We ran HSE06 on Br5FrNa4 in Immm and found that its enthalpy of formation is -1.7 eV/atom.

When AlAsGa2Sb2 in Imm2 is calculated with SevenNet-0 (machine-learned potential), the enthalpy of formation is -0.2 eV/atom.

We ran HSE06 on Pt3Ge2 in Cmcm and found that its enthalpy of formation is -0.6 eV/atom.

We ran PET-MAD-S 1.6 (machine-learned potential) on ordered Cd0.2Mg0.8S0.8Se0.2 in R3m and found that its enthalpy of formation is -1.5 eV/atom.

When Hf3N6Ti2Zr in P-6m2 is calculated with LDA (remark: doubtful: it includes the strain energy of another functional's geometry), the enthalpy of formation is -2.3 eV/atom.

When ordered SnSSe0.5Te0.5 in P3m1 is calculated with LDA (remark: doubtful: it includes the strain energy of another functional's geometry), the enthalpy of formation is -0.3 eV/atom.

We ran PBEsol on Pb4Se5Sr in Immm and found that its enthalpy of formation is -0.8 eV/atom.

We ran vdW-DF2 on ordered Ge0.625Si0.375 in Pm (remark: doubtful: it includes the strain energy of another functional's geometry) and found that its enthalpy of formation is 0.1 eV/atom.

We ran BEEF-vdW on C3NZr4 in Pm-3m and found that its enthalpy of formation is -1.2 eV/atom.

We ran PET-MAD-S 1.6 (machine-learned potential) on GaLi2Rh in P4/mmm and found that its enthalpy of formation is -0.4 eV/atom.

We ran r2SCAN+D3(BJ)-ATM on Ga6InP7 in Imm2 and found that its enthalpy of formation is -0.5 eV/atom.

When ordered Rb2PtSTe0.5Se0.5 in Cm is calculated with PET-OMAD-S (machine-learned potential), the enthalpy of formation is -0.9 eV/atom.